{"formula": "clean TiN(100) slab", "case": "surface Ti atom (bonded to 5 N, and to C of the adsorbate; 0.1 Å above the adsorbate-free surface's top heavy atom) beside the adsorbed product of the step ZnEt2 → ZnEt* + Et*, adsorbate coverage of 0.86 per nm²", "xc": "RPBE ΔSCF on r2SCAN+rVV10 geometries", "remark": "its lab check passed, but had no case like this; the product may have lower forms", "ΔBE(Ti 2p3/2) vs. the substrate peak [eV]": 0.26}
{"formula": "hydroxylated anatase TiO2(001) surface (4.7 terminal OH/nm²)", "case": "Ti atom (in C4H13N2OTi; bonded to O and 2 N, and to O of the surface) of the adsorbed product of the step O-Ti(NMe2)3* + OH → O-Ti(NMe2)2(OH)* + NMe2 (earlier: Ti(NMe2)4 binds at O-H and loses NMe2 as HNMe2), adsorbate coverage of 0.78 per nm²", "xc": "r2SCAN ΔSCF on r2SCAN+rVV10 geometries", "remark": "its lab check passed, but had no case like this; the real surface's full reconstruction is left out; the product may have lower forms; less sure for a transition metal in a compound", "ΔBE(Ti 2p3/2) vs. the substrate peak [eV]": -2.04, "initial-state contribution to the Ti 2p3/2 core-level shift relative to the substrate peak [eV]": -2.49, "Ti 2p3/2 core-level shift from the substrate line (final-state part only) [eV]": 0.45}
{"formula": "clean C54 TiSi2(001) surface", "case": "surface Ti atom (bonded to H and 7 Si, and to C and Al of the adsorbate; 0.1 Å above the adsorbate-free surface's top heavy atom) beside reacted AlMeCl2 (inserted into a surface bond), adsorbate coverage of 0.64 per nm²", "xc": "r2SCAN ΔSCF on r2SCAN+rVV10 geometries", "remark": "its lab check passed, but had no case like this; the thin slab distorts; the surface is metastable, as it has a lower form; other products may be lower", "ΔBE(Ti 2p3/2) vs. the substrate peak [eV]": 0.55, "initial-state contribution to the Ti 2p3/2 core-level shift relative to the substrate peak [eV]": 0.87, "Ti 2p3/2 core-level shift from the substrate line (final-state part only) [eV]": -0.32}